Simulation summary

Calculations on SmHI2 (P6_3/mmc, hexagonal) with rev-vdW-DF2 (remark: 4f moments left out) yield a net moment of a free layer of 0 μB per nm².